Computed values

We ran LDA on rhombohedral ZnMgSe2 in No. 166 (remark: without LO-TO splitting) and found that its highest zone-center phonon frequency is 282 cm-1.
We ran PBEsol on hexagonal tantalum nitride (TaN) in No. 194 (remark: without LO-TO splitting) and found that its highest zone-center phonon frequency is 598 cm-1.
When cubic AlMoWTi in No. 216 is calculated with PET-OMat-S (machine-learned potential) (remark: without LO-TO splitting), the highest zone-center phonon frequency is 329 cm-1.
When tetragonal GaAlAg2Se4 in No. 82 is calculated with PBEsol (remark: without LO-TO splitting), the highest zone-center phonon frequency is 353 cm-1.